Computed values

B3LYP-D4/C-PCM predicts that the first transition state in the aqueous cleavage of the Ge-N bond of GeF3-NHGe(OH)3 (a cluster model of the oxidised surface of a nitride of Ge) by HF with H3O⁺ (3 further explicit waters, etchant at 1 mol/L, its parts already together, associative path; at this point: Ge-O forms) has a Ge–N distance to the leaving group of 1.776 Å, a magnitude of the imaginary frequency ν‡ of 38 1/cm, an incipient Ge–O bond length of 3.352 Å and a bond angle between the attacking and departing groups of 72 deg.